First-principles data

ordered Mo0.75W0.25O3 (space group P1) (+3% biaxial strain in the (001) plane, other dimensions held) was studied in DFT-r2SCAN (remark: doubtful: two programs disagree under PBEsol), where its shortest distance from W to its first shell of neighbours equals 1.756 Å and its longest distance from W to its first shell of neighbours equals 2.204 Å.

WFr2OCl5 (space group I4mm) was studied in DFT-r2SCAN (remark: doubtful: two programs disagree under PBEsol), where its shortest distance from W to its first shell of neighbours equals 1.703 Å and its longest distance from W to its first shell of neighbours equals 1.703 Å.

Within DFT-HSE06, ordered Mo0.25W0.75O3 (space group Pm) (+1.6% biaxial strain in the (001) plane, other dimensions held) (remark: doubtful: two programs disagree under PBEsol) is found to have a shortest distance from W to its first shell of neighbours of 1.737 Å and a longest distance from W to its first shell of neighbours of 2.254 Å.